According to DFT-r2SCAN, Ca2CoGe2 [C2/m] has an enthalpy of formation of -0.5 eV per atom.